First-principles data

According to r²SCAN, KCaSb in #194 has a ΔH_f of -0.93 eV atom⁻¹.